Calculated properties

Gd2Ti2O7 in Fd-3m, #227 by r2SCAN -> volume 12 A^3/atom
Cr2O3F in Amm2, #38 by HSE06 -> volume 10 A^3/atom